Calculated properties

* KLu2F7 (Cmmm): r2SCAN, of the electrons alone, at long wavelengths refractive index anisotropy (Δn) 0.015, refractive index (RI) 1.458
* LaOI (P4/nmm, tetragonal): r2SCAN, of the electrons alone, at long wavelengths refractive index anisotropy (Δn) 0.128, refractive index (RI) 2.130